Computed values

Bi2Sb2Se3STe2 [R3m] by r2SCAN+rVV10 => direction-averaged hole mass m_h (harmonic mean) 0.149 m_e
HfSnO4 [P21/m] by rev-vdW-DF2 (remark: doubtful) => direction-averaged hole mass m_h (harmonic mean) 2.119 m_e
HgCr2S4 [Fd-3m] by PBEsol (remark: doubtful) => average DOS within approximately ±0.4 eV of the Fermi level 0.085 states/eV per atom, near-E_F spin polarization 55.23 %
La2ScAlO6 [Fm-3m] by PBEsol => ρ_calc 6.278 g/cm3, average distance from each atom to its closest neighbor 2.061 Å, lattice parameter along the a axis 7.784 Å, average Sc-site bond length (6 nearest neighbors) 2.024 Å
Ge2STe [Pm], ε_biax = +1.6% in the (001) plane by PET-OMat-S (machine-learned potential) => V/N 27.6 Å³/atom
In4GaNAs4 [I4mm] by LDA => V/N 19.8 Å³/atom
TaVSe5 [Cmmm] by PET-MAD-S 1.6 (machine-learned potential) (remark: without LO-TO splitting) => highest-frequency Γ mode without LO–TO splitting 316 1/cm
WS2, sheet by LDA => average in-plane Young's modulus of the sheet 152.6 N/m
BaFe2HfO6 [P4/mmm] by PBEsol => V/N 10.6 Å³/atom
Ba3MnTaO7 [Aea2] by PBE+U => net magnetization 0.33 μ_B/atom
Zr10Ge7 [P-31m], lattice parameters set to Zr10Sn7 values by PBEsol => average distance from each atom to its closest neighbor 2.851 Å, average distance from the Ge site to its first coordination shell 3.121 Å
Sc3Tl [Pm-3m] by SevenNet-l3i5 (machine-learned potential) => longitudinal wave speed c_L in a polycrystal 3.983 km/s, transverse elastic wave velocity in the polycrystal 1.792 km/s, Debye temperature (elastic) 211.2 K